Calculated properties

r²SCAN run on Be4 Cu1 [#87] finished: magnetic moment = 0.00 μB/atom
r2SCAN+rVV10 run on CaMgTe2 [R-3m] finished: magnetic moment = 0.00 μB/atom